the aqueous half-reaction [FeF2(H2O)4]⁺ + e⁻ ⇌ [FeF2(H2O)4] by ωB97M-V/SMD//B3LYP-D4 with no outer waters and a literature proton hydration energy (remark: this method missed its lab check; the method's mean absolute error on like measurements is 0.49 V) => standard reduction potential vs SHE 0.80 V
Al3Sc(111) slab with one F atom substituted at the Sc site 4.9 Å below its Al/Sc-terminated surface, relaxed F position: off-site by BEEF-vdW on rescaled rev-vdW-DF2 geometries (remark: the same calculation in rev-vdW-DF2 missed its lab check on pure metals) => substitution energy (F taken from gaseous HF minus ½ H2, Sc returned to solid Sc) 2.48 eV
amorphous MoO3 with 4.1 OH per nm² (a model of molybdenum's native oxide), bis(ethylcyclopentadienyl)ruthenium adsorbed, 1.46 nm² cell, gas at 10 Pa by transition-state theory on rev-vdW-DF2//r²SCAN+rVV10 (remark: not checked against measurements; an electron probably moves on adsorption; its electronic state is in doubt; one patch of a glass that a learned potential made; the adsorbed molecule is an ion) => log10 of the equilibrium fractional coverage by the intact molecule, ignoring reactions (250 °C) -2.5
a-InGaZnO4 (low density, 5.24 g/cc), O atom (neighbours Ga at 1.78 Å (which has 4 O), Ga at 1.88 Å (5 O), Zn at 2.01 Å (4 O); 2.55 Å from the defect) at an O vacancy holding one H (charge -1; as H on metal; the missing O was bonded to 1 Ga and 2 Zn; nearest metals Zn at 1.6 Å, Ga at 1.7 Å, Zn at 2.1 Å, Zn at 2.8 Å and Zn at 3.7 Å) by r2SCAN (remark: not checked against measurements; a learned potential made the glass; it may ionize in a larger cell; metals trap two of the electrons, and in HSE06 such forms are almost never as stable as charge +1; without the cell's charged background, about 0.2 eV higher per unit of positive charge; with the core hole its sign may differ) => initial-state O 1s binding-energy shift (relative to its element's mean in the defect-free film) -1.15 eV, initial-state O 1s binding-energy shift (relative to the same atom without the defect) -0.77 eV
NiP3 (nickel triphosphide) [Im-3, no. 204] by RPBE//rev-vdW-DF2 (remark: not checked against measurements) => energy of formation (from solid Ni and black phosphorus) -0.31 eV/atom
gas-phase dissociative electron attachment e⁻ + InH2Et → InH2⁻ + C2H5 by PBE0-D3(BJ)//ωB97X-D3(BJ) (remark: not checked against measurements) => thermochemical threshold energy at 0 K 1.06 eV
Al in place of one Ir atom 0.6 Å below the Si-terminated IrSi(011) surface, axes b < a < c, Al relaxes off the site by BEEF-vdW on rescaled rev-vdW-DF2 geometries (remark: the same calculation in rev-vdW-DF2 missed its lab check on pure metals) => substitution energy (Al taken from solid Al, Ir returned to solid Ir) 0.66 eV
single Zr atom on freestanding monolayer 1H-MoS2 with one Mo and its six coordinating S atoms removed by rev-vdW-DF2 on r²SCAN+rVV10 geometries (remark: not checked against measurements; the saddle is unconfirmed; may not be converged; the empty opening is metastable; leaving the opening costs more) => barrier to pass through the sheet from where it lands 0.20 eV
β-Si3N4(0001) with 6.0 NH2 and 6.0 NH per nm², band of the antisymmetric Si-N stretch of NH bonded to two Si (mixed with the bend of NH bonded to two Si; motion of the slab's own bonds; 9 modes per cell), 1.5 nm² cell by r²SCAN+rVV10 => mean length of the stretching bonds 1.709 Å, Cartesian force constant between the bond's two atoms (along the bond) 20.4 eV/Å², share of the named motion in the band 60 %
bare NiSi(010), in the setting Pnma, whose b is the shortest axis, surface Si atom (bonded to 4 Ni, and to C of the adsorbate; 0.2 Å above the adsorbate-free surface's top heavy atom) beside reacted CF2 (split into CF (on Ni and Si) and F (on Si)), coverage 0.89 per nm² by RPBE ΔSCF on r²SCAN+rVV10 geometries (remark: its lab check passed, but had no case like this; the thin slab distorts; the surface is metastable, as it has a lower form; other products may be lower) => core-level Si 2p3/2 binding energy (from the Fermi level, calibrated to one measured line) 99.21 eV, core-level Si 2p3/2 binding-energy shift (relative to the substrate's own line) -0.47 eV
PtSi (platinum monosilicide) [Pnma, no. 62] by RPBE on rescaled r²SCAN geometries (remark: not checked against measurements) => bulk ballistic conductance per area at 300 K (along [100]) 0.434 ×10¹⁵ S/m²
CH3-functionalized a-SiO2 with 4.1 Si-CH3 sites per nm², C atom (in a molecule with no bond to the surface; bonded to 3 H and N; one of 8 alike) of intact adsorbed Zr(NMe2)4, areal coverage of 0.69 per square nanometer by HSE06 ΔSCF on r²SCAN+rVV10 geometries (remark: its lab check passed, but had no case like this; one small patch, and a learned potential made the glass) => core-level C 1s binding energy (from the vacuum level of the adsorbate-free surface, calibrated to one measured line) 290.20 eV
cubic SrTiO3 [Pm-3m], interstitial Cu by DD-RSH-CAM (remark: a further charge may be stable; a lower state may be missing; this method missed its lab check) => highest stable charge 3 e, lowest stable charge 0.00 e
the gas-phase dissociation PtBr(CO)2⁺ → PtBr(CO)⁺ + CO by ωB97M-V//ωB97X-D3(BJ) (remark: not checked against measurements) => dissociation energy at 0 K 2.16 eV
the gas-phase reaction SeCl(NMe2) → SeCl + NMe2 by a collision-limit estimate on ωB97M(2)//PBE0-D3(BJ) (remark: not checked against measurements) => log10 of an upper bound on the high-pressure rate constant in s⁻¹ (200 °C) -7.8, log10 of an upper bound on the high-pressure rate constant in s⁻¹ (300 °C) -3.3, log10 of an upper bound on the high-pressure rate constant in s⁻¹ (400 °C) -0.1
Ti(N(CH3)2)2Cl2 + AlCl3 → Ti(N(CH3)2)2Cl + AlCl4 (all species adsorbed on γ-TiAl(110), Al termination) by optB88-vdW//rev-vdW-DF2 (remark: this method puts whole depositions too far uphill) => reaction energy (each species adsorbed separately) 0.53 eV